Simulation summary

At the Boltzmann equation in r2SCAN, with P's mass set to 4 level, β-osmium tetraphosphide (temperature: 300, mass of: P, mass: 4.0) shows a coherence fraction κC/(κP + κC) at 300 K from r2SCAN BTE calculations with one element's mass modified of 0.0 %, a 4-phonon to total scattering rate ratio τ_4ph⁻¹/τ_tot⁻¹ for heat-carrying modes with one element's mass rescaled (phonon BTE, r2SCAN, 300 K) of 1 % and a mean free path Λ50 at which the normalized cumulative κ_lat reaches 0.5 (r²SCAN BTE, one element's mass modified, T = 300 K) of 961.7 nm.